{"compound": "ScNbGaC", "space_group": "P-6m2", "method": "r²SCAN", "spectral width of the hyperbolic regime [eV]": 0.02, "average interband dielectric loss factor ε″ over the 800–2500 nm band": 22}
{"compound": "Ga₂Ni₇Ca₃", "space_group": "R3̄m, No. 166", "method": "r²SCAN", "spectral width of the hyperbolic regime [eV]": 0.00, "average interband dielectric loss factor ε″ over the 800–2500 nm band": 50}
{"compound": "Zn₂CuMgSr", "space_group": "Imm2, No. 44", "method": "r²SCAN", "spectral width of the hyperbolic regime [eV]": 0.00, "average interband dielectric loss factor ε″ over the 800–2500 nm band": 35}
{"compound": "Ag5Al6", "space_group": "C2/m", "method": "r²SCAN", "spectral width of the hyperbolic regime [eV]": 0.00, "average interband dielectric loss factor ε″ over the 800–2500 nm band": 76}
{"compound": "Cu₂Sr", "space_group": "C2/m, No. 12", "method": "r²SCAN", "spectral width of the hyperbolic regime [eV]": 0.00, "average interband dielectric loss factor ε″ over the 800–2500 nm band": 31}
{"compound": "Sc3ZrB8", "space_group": "P6/mmm", "method": "r²SCAN", "spectral width of the hyperbolic regime [eV]": 0.00, "average interband dielectric loss factor ε″ over the 800–2500 nm band": 16}
{"compound": "PtMg₃", "space_group": "P6₃/mmc, No. 194", "method": "r²SCAN", "spectral width of the hyperbolic regime [eV]": 0.00, "average interband dielectric loss factor ε″ over the 800–2500 nm band": 26}
{"compound": "V₅CP₂", "space_group": "Pbam, No. 55", "method": "r²SCAN", "spectral width of the hyperbolic regime [eV]": 0.00, "average interband dielectric loss factor ε″ over the 800–2500 nm band": 53}
{"compound": "Bi₂Au₅Sb₂", "space_group": "C2/m, No. 12", "method": "r²SCAN+rVV10", "spectral width of the hyperbolic regime [eV]": 0.00, "average interband dielectric loss factor ε″ over the 800–2500 nm band": 58}
{"compound": "SnInMg₃", "space_group": "P2₁/m, No. 11", "method": "r²SCAN", "spectral width of the hyperbolic regime [eV]": 0.00, "average interband dielectric loss factor ε″ over the 800–2500 nm band": 79}
{"compound": "Ir₄RhW", "space_group": "Cmmm, No. 65", "method": "r²SCAN", "spectral width of the hyperbolic regime [eV]": 0.00, "average interband dielectric loss factor ε″ over the 800–2500 nm band": 72}
{"compound": "Rh₅ZrSi", "space_group": "P4/mmm, No. 123", "method": "r²SCAN", "spectral width of the hyperbolic regime [eV]": 0.00, "average interband dielectric loss factor ε″ over the 800–2500 nm band": 45}